First-principles data

Formula & System & Theory & Remark & Result \\
\hline
aqueous oxidation of the Ge-Si bond of Ge(OH)2-Si on an edge of a ten-atom cage cut from silicon and capped with H, as on a (100) face, with Si elsewhere (a cluster model of SiGe) by H2O2 & 3 additional explicit water molecules, 1 M etchant, stepwise oxidation & r²SCAN-D4/SMD//B3LYP-D4 & this method missed its lab check; the change with temperature is unreliable; ωB97M-V's barriers for Ge and SiGe are far above those from measured etch rates & log10 of the Eyring rate per bond in s⁻¹ (80 °C, 1 mol/L of etchant) 1.9 \\
CH2C(CH2)NH(a) → CH2C(CH2)N(a) + H(a) on the Al-terminated (100) face of NiAl & - & r²SCAN+rVV10//rev-vdW-DF2 & the same calculation in rev-vdW-DF2 missed its lab check & activation barrier from the adsorbed reactant 1.39 eV \\
hexagonal GaN & Be–Zn defect pair (Be_i–Zn_Ga), charge +1, Cs symmetry, local vibrational mode: the 3rd highest of 7, in a phonon gap & r2SCAN & its lab check passed, but had no case like this & harmonic wavenumber 515 cm-1 \\
alpha-cristobalite SiO2 (101) surface carrying 4.9 × 10¹⁴ single silanols/cm² & band of the Si-O stretch of O bonded to Hf and Si (mixed with the Hf-O stretch of O bonded to Hf and Si; one mode per cell) at the reacting site before the step O-Hf(OMe)3* + H2S → O-Hf(OMe)2(SH)* + MeOH (earlier: Hf(OMe)4 monomer binds at O-H and loses OMe as MeOH), 1.6 nm² supercell & PBEsol & not checked against measurements; rough, from few k-points & infrared intensity (per cell, summed over both in-plane directions) 180 km/mol \\
BH2(ads) on Ir(111) with an initial acetylacetonate coverage of 1.9 per nm² & 1.61 nm² cell, acac: acetylacetonate & rev-vdW-DF2 & this method missed its lab check on clean surfaces & formation energy (against BH3(g) and H2(g)) -2.18 eV \\
Si4O5N2 on (001) silicon & Si atom (bonded to 1 O at 1.61 Å, 1 H at 1.80 Å and 2 Si at 2.35 to 2.39 Å; 2.0 Å from the defect's centre; 1.0 Å into the Si from the interface) at a regular Si-Si bond with added F (charge +1; 0.9 Å into the Si from the interface) in a stack & HSE06 & one small model of the interface & intrinsic-atomic-orbital (IAO) charge of Si (ground state) 0.86 e \\
Si(100)-(2×1)-H phase with all dimers doubly occupied as H–Si–Si–H & band of the antisymmetric Hf-N stretch of N bonded to two C and Hf (mixed with the rock of CH3 bonded to C; skeletal bend at N bonded to two C and Hf; one mode per cell) at the reacting site after the step Si-H* + Hf(NEt2)4 → Si-Hf(NEt2)3* + HNEt2, 1.2 nm² supercell & r²SCAN+rVV10 & the product may have lower forms & harmonic wavenumber 439 cm-1; harmonic wavenumber with D in place of H 389 cm-1 \\
rocksalt MgO & F–B defect pair (FO–BMg), charge +1, spin 1/2, about Cs symmetry, nucleus: O with 5 Mg at 1.97 to 2.06 Å, 2.77 Å from the atom with the most spin, mean of 2 alike & r²SCAN on HSE06 geometries & - & quadrupole coupling eQVzz/h of ¹⁷O 1.40 MHz; net spin on the atom (in its Voronoi cell) 0.043 electrons \\